First-principles data

## Pd(IO₃)₂ (palladium iodate) (space group Pbca), on the r2SCAN+rVV10 structure
PBE0 results
computed band gap: 3.62 eV

## KAg₁₁V₄O₁₆ (space group Pbca)
r2SCAN+D4 results
computed band gap: 1.12 eV